Computed values

MgCdZn2O4 [Pm], neutral Li interstitial, 32-atom cell, from the pure elements by r2SCAN meta-GGA -> energy of formation -0.30 eV
HfZrTi2N4 [Pmmm], neutral vacant Zr site (Va_Zr), vs. pure elements, 32 atoms/cell by DFT (PBEsol) -> energy of formation 3.81 eV
GaAlNAs [R3m], neutral vacant Al site (Va_Al), vs. pure elements, 28 atoms/cell by DFT (PBE) -> energy of formation 0.49 eV
RuAl2 [I4/mmm], neutral H in an interstitial position (H_i), 27-atom simulation cell, Ru-rich chemical potentials by DFT (PBEsol) (remark: doubtful: it includes the strain energy of another functional's geometry) -> energy of formation 0.76 eV
Mg2CdZn2O5 [R3m], neutral vacant Zn site (Va_Zn) (site 1 of 2), vs. pure elements, 30 atoms/cell by revTPSS (remark: doubtful: it includes the strain energy of another functional's geometry) -> energy of formation 5.76 eV
Ge3Si [R3m], neutral Si vacancy, 28-atom cell, Ge-rich by PET-MAD-S 1.6 (machine-learned potential) -> energy of formation 2.75 eV
silicon [R-3m], neutral Cu in an interstitial position (Cu_i), -2% biaxial (111) strain, 32-atom supercell, elemental reference states by DFT (PBEsol) -> energy of formation 1.30 eV
SrFe2HfO6 [R3], neutral Sr vacancy, 40-atom cell, from the pure elements by r2SCAN meta-GGA -> energy of formation 8.01 eV
Sn2GeSi [P3m1], neutral vacant Si site (Va_Si) (next to 1 Ge and 3 Sn), vs. pure elements, 32 atoms/cell by DFT (PBEsol) -> energy of formation 0.90 eV
In2AsSb [P3m1], neutral In vacancy (next to 3 As and 1 Sb), under +1% of biaxial strain in the (0001) plane, 36-atom cell, from the pure elements by MACE-MPA-0+D3(BJ) (machine-learned potential) -> energy of formation 1.83 eV
GaAl3B2N6 [Cm], neutral vacant B site (Va_B) (site 2 of 2), vs. pure elements, 36 atoms/cell by DFT-LDA (remark: doubtful: it includes the strain energy of another functional's geometry) -> energy of formation 7.30 eV
Al3PAs2 [P3m1], neutral Li in an interstitial position (Li_i), vs. pure elements, 24 atoms/cell by WC -> energy of formation 0.29 eV
Zr4Al2CN [P-3m1], neutral C antisite on the N site (C_N), vs. pure elements, 32 atoms/cell by DFT (PBEsol) -> energy of formation 1.82 eV
Al2PAs [P-4m2], neutral P antisite on the As site (P_As), vs. pure elements, 32 atoms/cell by WC (remark: doubtful: it includes the strain energy of another functional's geometry) -> energy of formation -0.22 eV
SnGeS4 [P3m1], neutral vacant Sn site (Va_Sn), vs. pure elements, 24 atoms/cell by r²SCAN+D3(BJ) -> energy of formation 3.79 eV
2H-copper gallium oxide [P6_3/mmc], neutral Cu antisite on the Ga site (Cu_Ga), vs. pure elements, 32 atoms/cell by PBEsol+D3 (remark: doubtful: it includes the strain energy of another functional's geometry) -> energy of formation 3.81 eV
MgZnO2 [Cm], neutral Cu in an interstitial position (Cu_i), vs. pure elements, 32 atoms/cell by DFT-LDA (remark: doubtful: it includes the strain energy of another functional's geometry) -> energy of formation 3.00 eV
TaNbP2 [Cm], neutral Ta self-interstitial (Ta_i), vs. pure elements, 36 atoms/cell by r2SCAN meta-GGA -> energy of formation 6.23 eV
NbMoAl10 [R-3], neutral Mo antisite on the Nb site (Mo_Nb), vs. pure elements, 48 atoms/cell by r2SCAN meta-GGA -> energy of formation 0.03 eV
Ge4N4OS [Cm], neutral N vacancy (site 2 of 2), 30-atom cell, from the pure elements by DFT-LDA -> energy of formation 3.07 eV
Li2Ag4SnGe [R-3m], neutral Ge antisite on the Li site (Ge_Li), vs. pure elements, 32 atoms/cell by DFT (PBE) (remark: doubtful: it includes the strain energy of another functional's geometry) -> energy of formation 1.95 eV
Ga4P3As [P-4m2], neutral vacant P site (Va_P) (site 2 of 2), vs. pure elements, 32 atoms/cell by optB88-vdW (remark: doubtful: it includes the strain energy of another functional's geometry) -> energy of formation 3.12 eV
ringwoodite (magnesium orthosilicate), neutral Mg antisite on the Si site (Mg_Si), vs. pure elements, 56 atoms/cell by DFT (PBE) -> energy of formation 6.18 eV
Zr6C5N [P-3m1], neutral vacant Zr site (Va_Zr) (site 3 of 3), vs. pure elements, 36 atoms/cell by DFT (PBEsol) -> energy of formation 9.77 eV
4H-BaRuO3 [P63/mmc], neutral O vacancy (site 2 of 2), 40-atom cell, from the pure elements by MACE-MPA-0 (machine-learned potential) -> energy of formation 3.94 eV
AuCuSb [Pmm2], neutral Sb self-interstitial (Sb_i), vs. pure elements, 24 atoms/cell by PBE+D3 (remark: doubtful: it includes the strain energy of another functional's geometry) -> energy of formation 2.52 eV
A15 trivanadium silicide [Pm-3n], neutral vanadium antisite on the Si site, 32-atom simulation cell, V-rich chemical potentials by DFT (PBEsol) -> energy of formation -0.31 eV
Ru3Pt [Imm2], neutral Ru antisite on the Pt site (Ru_Pt), 36-atom simulation cell, Ru-rich chemical potentials by r²SCAN+rVV10+SOC (remark: doubtful: it includes the strain energy of another functional's geometry) -> energy of formation -0.19 eV
TiAg [P4/nmm], neutral Ag vacancy, 32-atom cell, Ag-rich by DFT-LDA -> energy of formation 1.38 eV
InAl3N4 [P3m1], neutral vacant In site (Va_In), vs. pure elements, 32 atoms/cell by PBE+D3 (remark: doubtful: it includes the strain energy of another functional's geometry) -> energy of formation 5.00 eV
Zn3SeTe2 [P3m1], neutral Te antisite on the Se site (Te_Se) (site 2 of 2), vs. pure elements, 36 atoms/cell by r2SCAN meta-GGA -> energy of formation 0.44 eV
SnGe [P3m1], neutral vacant Sn site (Va_Sn) (next to 4 Sn), 32-atom simulation cell, Sn-rich chemical potentials by DFT (PBEsol) -> energy of formation 0.99 eV